Calculations on SiGeN2O (space group No. 4) with MACE-MPA-0 (machine-learned potential) yield an incompressibility of 92 GPa.